Calculated properties

Q: What does G0W0@ωB97X-D3(BJ)//ωB97X-D3(BJ) give for gaseous SiMe3(dmp) (name: (3-dimethylaminopropyl)trimethylsilane) (remark: not checked against measurements)?
A: The IE of occupied level 23, numbered from the top with degenerate levels merged is 28.4 eV.

Task: estimate the G0W0@ωB97X-D3(BJ)//ωB97X-D3(BJ) result for gaseous GeCl3(hfac) (name: trichloro(hexafluoroacetylacetonato)germane) (remark: not checked against measurements).
Answer: IE of occupied level 23, numbered from the top with degenerate levels merged 20.7 eV, IE of occupied level 24, numbered from the top with degenerate levels merged 20.7 eV, IE of occupied level 25, numbered from the top with degenerate levels merged 21.5 eV, IE of occupied level 26, numbered from the top with degenerate levels merged 22.6 eV, IE of occupied level 27, numbered from the top with degenerate levels merged 24.2 eV and IE of occupied level 28, numbered from the top with degenerate levels merged 25.1 eV